First-principles data

Ca2AgSn5 (space group I-42m) by r²SCAN -> bare Drude plasma energy 4.56 eV, smallest eigenvalue of the unscreened plasma frequency tensor 3.42 eV, lowest plasmon excitation energy 12.70 eV, LSPR quality factor −ε′/ε″ (λ = 633 nm) 0.70, α_s (opaque sample) 28 %, VLT (10 nm film) 17 %
Sr5TaN5 (space group Pbcm) by r²SCAN -> shortest Ta–N bond length 1.94 Å, shortest Sr–N bond length 2.51 Å